PBE+rVV10L gives a 2D sheet of Y$_2$Te$_2$S (at the lattice parameters of Bi$_2$Te$_2$S) a conduction band minimum below the vacuum level of 4.93 eV.
PET-OMAD-S (machine-learned potential) gives Mg3Ag13 (P4mm) (remark: without LO-TO splitting) a highest phonon wavenumber at q = 0 (without LO–TO splitting) of 230 cm-1.
PBEsol predicts that pyrargyrite (silver thioantimonite) (R3c) (at 0.5 GPa) has an orientationally averaged effective hole mass (harmonic average) of 0.497 m_e.
r2SCAN gives Sr$_3$MgNb$_2$O$_9$ (strontium magnesium niobate) (P$\bar{3}$m1) an E$_{form}$ of -3.21 eV per atom.
rigid-ion Morse (force field) gives Li$_4$SiO$_4$ (lithium orthosilicate) (Cmcm) a bulk modulus of 120 GPa.
PBEsol gives Zn$_6$S$_2$Se$_3$Te (P3m1) ([0001]–[1$\bar{1}$00] shear strain: +1.5%) an elastic strain energy of 0.372 meV per atom and a shearing stress (τ) of 0.347 GPa.
HSE06 predicts that Li$_2$FeO$_2$ (Immm) has a largest atomic spin magnetic moment of 1.737 μB.
PBE gives Mg$_3$B$_5$C (Amm2) an E$_{form}$ of -0.11 eV per atom.
SCAN gives B2 MgAg (Pm-3m) (at 8 GPa) a mean density of states in a window of roughly ±0.2 eV centred on E$_F$ of 0.252 states/eV per atom and an average electron speed at the Fermi level of 13.69 10⁵ m/s.
HSE03 gives Ba2InNbO6 (P4/mmm) a theoretical minimum direct band gap of 2.535 eV.
PBE gives Hf$_2$S$_3$O (P2$_1$) (-0.8% biaxial strain parallel to (100)) a volume per atom of 19.0 Å^3/atom.
LDA predicts that MgCd$_2$HgTe$_4$ (Pm) ([010]–[100] shear strain: +3.38%) has an elastic strain energy of 1.893 meV per atom and a shearing stress (τ) of 0.544 GPa.